First-principles data

DFT-PBEsol predicts that AlIn2Ga3Sb6 in P31m has an InGaSb2–AlGaSb2 mixing energy (P3m1 endmembers as reference) of -2.718 meV atom⁻¹.